* amorphous InGaZnO4, In atom (with a share of the trapped electrons; neighbours O at 2.19, 2.21, 2.27 and 2.40 Å; nearest metal Zn at 3.09 Å; 2.66 Å from the defect) at interstitial H (charge -1; as a hydroxyl; nearest metals Ga at 2.3 Å, Ga at 2.4 Å, Zn at 2.4 Å, In at 2.6 Å and Zn at 2.7 Å): r2SCAN (remark: such values missed their lab check, which had only other elements; a learned potential made the glass; it may ionize in a larger cell; metals trap two of the electrons, and in HSE06 such forms are almost never as stable as charge +1; includes a lasting rearrangement of the glass) ¹¹⁵In C_Q 129 MHz, EFG asymmetry parameter η 0.42